Computed values

AgZn5Al2 (Pbam) by DFT-r2SCAN => average partial charge on silver by Bader partitioning -0.68 e, average partial charge on zinc by Bader partitioning -0.19 e, average partial charge on aluminum by Bader partitioning 0.81 e
K2BaHgSb2 (Pmc21) by r2SCAN+rVV10 => average Bader volume per K atom 24.1 Å3, average Bader volume per Ba atom 29.4 Å3, average Bader volume per Hg atom 32.2 Å3, average Bader volume per Sb atom 50.3 Å3
Mg3Ir3Si8 (F-43m) by DFT-r2SCAN => elastic tensor component C11 236 GPa, elastic tensor component C12 90.0 GPa, elastic tensor component C44 53.8 GPa
V(SH)S (P21/m) by r2SCAN+rVV10 shifted to the HSE06 gap => n∞ 2.70, optical dielectric constant 7.28, 589 nm refractive index 3.55, long-wavelength refractive-index anisotropy 0.317, optical anisotropy Δn (589 nm) 1.375, photon energy at which the direct absorption coefficient reaches 1 μm⁻¹ 1.75 eV
LaRu2Si (Cmcm) by DFT-r2SCAN => compression modulus 142 GPa
Ce2Fe12Co5 (R-3m) by DFT-r2SCAN => average volume per atom 14 Å^3/atom
LaYGe2 (Amm2) by DFT-r2SCAN => L* 73, CIELAB a* -1, CIELAB b* -1, chroma in the CIE L*a*b* colour space 2
Mg4Pd15Te (P4/mmm) by DFT-r2SCAN => number of electrons in occupied 4d states per Pd atom 9.4, occupied Pd 4d band center relative to the Fermi level -2.60 eV, number of electrons in occupied 5s states per Te atom 1.8, occupied Te 5s band center relative to the Fermi level -12.33 eV, number of electrons in occupied 5p states per Te atom 3.8, occupied Te 5p band center relative to the Fermi level -5.48 eV
LiIn3Cl6 (Fm-3m) by r2SCAN+rVV10 => me* 0.56 m0
MgNi3B2 (P6422) by DFT-r2SCAN => density of states at the Fermi level 0.21 per eV per atom
ScAu (P21/m) by DFT-r2SCAN => density of states at the Fermi level with spin-orbit coupling 0.67 per eV per atom
LaCoC2 (Amm2) by DFT-r2SCAN => mean ε2 over 800–2500 nm (interband only, no Drude term) 15
Hf2Zr2N3 (C2/m) by DFT-r2SCAN => density of states at the Fermi level with spin-orbit coupling 0.35 per eV per atom, cohesive energy Ec including the spin-orbit interaction 7.05 eV per atom
Gd2CI (P63/mmc) by DFT-r2SCAN => net magnetization 1.83 T, DOS spin polarization at EF -31 %
Na3CrV3S8 (R3m) by DFT-r2SCAN => V–S nearest-neighbor distance 2.38 Å, Cr–S nearest-neighbor distance 2.40 Å, Na–S nearest-neighbor distance 2.79 Å
Sr3Pt2Al9 (Immm) by DFT-r2SCAN => Drude plasma frequency 3.59 eV, rms Fermi velocity ⟨v_F²⟩^(1/2) 5.08 ×10⁵ m/s, product of resistivity and mean free path 20.9 ×10⁻¹⁶ Ω m², smallest principal plasma frequency 2.53 eV, max. plasma freq. 4.46 eV, resistivity–mean free path product along the best axis 14.1 ×10⁻¹⁶ Ω m²
CsAgBi2O4 (C2/m) by DFT-HSE06 => computed band gap 3.0 eV
Mg2ZrSnO6 (R3) by DFT-r2SCAN => in-plane electron effective mass m*ab 0.51 m0, me*[001] 0.70 m0
HoGa (Cmcm) by DFT-r2SCAN => unscreened Drude plasma energy 3.30 eV, lowest of the three principal unscreened plasma energies 2.68 eV, lowest plasmon energy ħω_pl 13.73 eV, solar-weighted absorptance of an optically thick sample 51 %, visible light transmission (VLT) through a 10 nm film 33 %, bandwidth of hyperbolic dispersion 0.00 eV
Cu3V(PO4)4 (Pm) by DFT-r2SCAN => Drude plasma frequency 0.74 eV, rms Fermi velocity ⟨v_F²⟩^(1/2) 1.77 ×10⁵ m/s, product of resistivity and mean free path 174 ×10⁻¹⁶ Ω m², smallest principal plasma frequency 0.02 eV, max. plasma freq. 1.06 eV, resistivity–mean free path product along the best axis 81.8 ×10⁻¹⁶ Ω m²
ZrTaGa2 (Pnma) by DFT-r2SCAN => imaginary part of the interband dielectric function at 3 eV 16, imaginary part of the interband dielectric function at 5 eV 13
HgBeS2 (P-4m2) by r2SCAN shifted to the HSE06 gap => n∞ 2.54, optical dielectric constant 6.45, 589 nm refractive index 2.82, long-wavelength refractive-index anisotropy 0.157, optical anisotropy Δn (589 nm) 0.021, photon energy at which the direct absorption coefficient reaches 1 μm⁻¹ 2.12 eV
CuCo4S8 (F-43m) by DFT-r2SCAN => average volume per atom 16 Å^3/atom
Sr5NbN5 (Pbcm) by DFT-r2SCAN => energy separation ΔE to the next valence band 0.00 eV
Ag3Sb4F24 (I-43d) by DFT-r2SCAN => abs(m_spin) on Ag (SOC) 0.25 μB, total ms (with SOC) 0.96 μB per formula unit
Ba2Pd6GeB (R-3m) by DFT-r2SCAN => unscreened Drude plasma energy 2.85 eV, lowest of the three principal unscreened plasma energies 2.59 eV, lowest plasmon energy ħω_pl 11.24 eV, solar-weighted absorptance of an optically thick sample 47 %, visible light transmission (VLT) through a 10 nm film 29 %, bandwidth of hyperbolic dispersion 0.00 eV
ordered CeBr2.5Cl0.5 (Pm) by r2SCAN+U shifted to the HSE06 gap => photon energy at which the direct absorption coefficient reaches 1 μm⁻¹ 4.43 eV, computed onset–gap separation (E_onset − E_gap) 0.05 eV, photon energy at which the direct absorption coefficient reaches 10 μm⁻¹ 5.96 eV, coefficient of direct absorption for 589 nm light 0.00 per μm, limiting efficiency of a 0.5-micrometre-thick solar cell based on the direct absorption spectrum 0.0 %
Li2InGaTe4 (I-4) by r2SCAN+rVV10 => modulus of rigidity 12.8 GPa, Young modulus 33.6 GPa, Poisson's coefficient ν 0.31, density 4.74 g/cc, bulk modulus of elasticity 29.4 GPa, universal elastic anisotropy index 0.87
Fe3O2F4 (C2) by r2SCAN+U => θCW -682 K
Ta2Ni3Si (P63/mmc) by DFT-r2SCAN => average partial charge on tantalum by Bader partitioning 1.02 e, average partial charge on nickel by Bader partitioning -0.60 e, average partial charge on silicon by Bader partitioning -0.25 e
C13H10N4 (Cc) by r2SCAN+rVV10 => E_hull 296 meV/atom, E_coh per atom 5.17 eV per atom, density 1.38 g/cc
Mg14NiBi (P-6m2) by DFT-r2SCAN => Drude plasma frequency 4.27 eV, rms Fermi velocity ⟨v_F²⟩^(1/2) 6.31 ×10⁵ m/s, product of resistivity and mean free path 18.1 ×10⁻¹⁶ Ω m², smallest principal plasma frequency 4.21 eV, max. plasma freq. 4.38 eV, resistivity–mean free path product along the best axis 17.6 ×10⁻¹⁶ Ω m²